DFT results

| Formula | Symmetry | Functional | Remark | E<sub>mix</sub> (ref. H<sub>4</sub>NF and H<sub>4</sub>PF, both P-43m) [meV per atom] |
|---|---|---|---|---|
| F<sub>2</sub>H<sub>8</sub>NP | No. 216 | DFT (r2SCAN) | doubtful: the cell and its end members may not have kept one structure | 31.23 |